Calculated properties

A neutral Si vacancy defect (Vac_Si) (next to 6 Hf and 2 Si) in ZrSi2-type HfSi2 (supercell of 30 atoms) was studied in DFT (r2SCAN), where its N(E) within ~0.4 eV of E_F equals 0.220 states/eV per atom.